Compound & Space group & Theory & Result \\
\hline
orthorhombic Cu$_2$Mo(NH$_3$)$_4$(CN)$_8$ & Fdd2, #43 & r2SCAN+rVV10 & volume 11.7 Å3/atom \\
Cr2CoPt8 & C2/m & DFT (r2SCAN) & avg. Bader charge (Cr) 1.12 e; avg. Bader charge (Co) 0.75 e; avg. Bader charge (Pt) -0.37 e \\
hexagonal Hf$_3$RhPd$_2$Ga$_3$ & P$\bar{6}$, #174 & DFT (r2SCAN) & Drude plasma frequency 3.14 eV; rms band velocity at the Fermi level 5.39 ×10⁵ m/s; ρ$_{0λ}$ product 28.1 ×10⁻¹⁶ Ω m²; minimum plasma frequency 0.79 eV; largest intraband plasma frequency 5.33 eV; best-axis ρλ 9.88 ×10⁻¹⁶ Ω m² \\
orthorhombic Au$_2$PbBi & Amm2, #38 & DFT (r2SCAN) & EFG V$_{zz}$ (Pb) 3.20 ×10²¹ V/m²; EFG asymmetry (Pb) 0.61; EFG V$_{zz}$ (Bi) -12.4 ×10²¹ V/m²; EFG asymmetry (Bi) 0.12; magnitude of C$_Q$(Bi) 126 MHz; frequency of the uppermost Bi NQR line 21.0 MHz \\